Formula; Symmetry; Theory; Remark; Result
Ca2Pt2O7; Fd-3m, #227; r²SCAN; metallic, and in good metals electrons carry most of the heat; "bulk/shear modulus ratio 2.23; P-wave velocity VP 5.99 km/s; S-wave velocity VS 3.17 km/s; mean sound speed 3.54 km/s; Debye temperature 459 K; minimum lattice thermal conductivity 1.3 W m-1 K-1"
cobalt(II) fluoride (CoF2); P42/mnm, #136; r²SCAN+U; -; "electric field gradient (EFG) Vzz at cobalt nuclei -9.80 ×10²¹ V/m²; EFG asymmetry (Co) 0.03; Co quadrupolar coupling constant CQ (absolute value) 99.5 MHz; position of the highest-frequency peak in the cobalt NQR spectrum 21.3 MHz; electric field gradient (EFG) Vzz at fluorine nuclei -7.05 ×10²¹ V/m²; EFG asymmetry (F) 0.49"
MnSiB; P21/m, #11; r²SCAN; -; compression modulus 211 GPa
Zn3(HPO4)(SeO3)2·H2O; P-1, #2; r²SCAN; -; "mean Zn Bader volume 9.2 Å^3; mean H Bader volume 1.7 Å^3; mean P Bader volume 2.8 Å^3; mean Se Bader volume 16.7 Å^3; mean O Bader volume 14.7 Å^3"